First-principles data

* In₃AlO₆ in R3, #146, Hg at the In position (site 3 of 3), 1 out of 12: MACE-MPA-0 (machine-learned potential) substitution energy 3.51 eV
* 1T-TiS2 in P-3m1, N substituting for S, under +1.5% of biaxial strain in the (0001) plane, 1 in 18: PBE+D3(BJ) substitution energy 1.23 eV
* GaAlO₃ in R3c, #161, Ti at the Ga position, 1 out of 8: PET-OMat-S (machine-learned potential) substitution energy -2.35 eV
* SnZrGe₂Si₂N₈ in Pm, #6, Sb at the Ge position (site 1 of 2), 1 out of 6: DFT-LDA (remark: doubtful: it includes the strain energy of another functional's geometry) substitution energy 3.01 eV
* 1T-TiSe₂, As at the Se position, 1 out of 18: r2SCAN+D3(BJ) substitution energy 1.65 eV
* Ag5HgSn2 in Pm, In substituting for Sn (site 1 of 2), 1 in 8: r2SCAN meta-GGA substitution energy -0.40 eV
* WMo₂S₃Se₃ in Cm, #8, As at the Se position (next to 3 Mo), 1 out of 9: WC (remark: doubtful: it includes the strain energy of another functional's geometry) substitution energy 1.33 eV
* SnSiO₄ in C222₁, #20, Bi at the Sn position, 1 out of 4: DFT (PBEsol) substitution energy 2.31 eV